GGA-PBEsol gives Hf$_3$O$_8$Zr in I-42m ((001) in-plane biaxial strain of -1%) (remark: without LO-TO splitting) a highest-frequency Γ mode without LO–TO splitting of 716 1/cm. HSE06 hybrid DFT predicts that Ag$_2$Bi$_2$SbSn in Cm (remark: without LO-TO splitting) has a highest-frequency Γ mode without LO–TO splitting of 124 1/cm. PET-OMat-S (machine-learned potential) predicts that Na$_3$NbSe$_2$Te$_2$ in Fmm2 (remark: without LO-TO splitting) has a highest-frequency Γ mode without LO–TO splitting of 306 1/cm. HSE06 hybrid DFT gives Hg$_3$Ir$_2$Sc$_3$ in P-62m (remark: without LO-TO splitting) a highest-frequency Γ mode without LO–TO splitting of 276 1/cm. r2SCAN meta-GGA predicts that Ir$_2$NiSi$_2$ in P-3m1 (remark: without LO-TO splitting) has a highest-frequency Γ mode without LO–TO splitting of 382 1/cm. SevenNet-l3i5 (machine-learned potential) predicts that GeNiRu$_2$Si$_2$ in P4/mmm (remark: without LO-TO splitting) has a highest-frequency Γ mode without LO–TO splitting of 358 1/cm. SevenNet-l3i5 (machine-learned potential) predicts that In2PdAu3Sn3 in P3m1 (remark: without LO-TO splitting) has a highest-frequency Γ mode without LO–TO splitting of 148 1/cm. PET-OMat-S (machine-learned potential) predicts that BaCo$_2$In$_8$Rh$_4$Sr in P2/m (remark: without LO-TO splitting) has a highest-frequency Γ mode without LO–TO splitting of 194 1/cm. N12 predicts that AgCu$_2$PTe$_4$ in I-42m (remark: without LO-TO splitting) has a highest-frequency Γ mode without LO–TO splitting of 315 1/cm. PET-OMat-S (machine-learned potential) gives Sr2PtIn3Ga4 in P-4m2 (remark: without LO-TO splitting) a highest-frequency Γ mode without LO–TO splitting of 188 1/cm. WC gives BaIn$_3$ in Pm-3m (remark: without LO-TO splitting) a highest-frequency Γ mode without LO–TO splitting of 121 1/cm. GGA-PBEsol predicts that Br$_6$CdCs$_2$Pd in I4/mmm (remark: without LO-TO splitting) has a highest-frequency Γ mode without LO–TO splitting of 236 1/cm. r2SCAN meta-GGA predicts that ZrPo in P63/mmc (remark: without LO-TO splitting) has a highest-frequency Γ mode without LO–TO splitting of 178 1/cm. SevenNet-l3i5 (machine-learned potential) gives Cr$_7$HfMo$_4$Ta$_2$V$_2$ in I-42m (remark: without LO-TO splitting) a highest-frequency Γ mode without LO–TO splitting of 289 1/cm. GGA-PBEsol gives MnRh$_2$Ta in P4/mmm (remark: without LO-TO splitting) a highest-frequency Γ mode without LO–TO splitting of 277 1/cm. PET-OMat-S (machine-learned potential) predicts that Ru2CoAl3 in P4/mmm (remark: without LO-TO splitting) has a highest-frequency Γ mode without LO–TO splitting of 360 1/cm.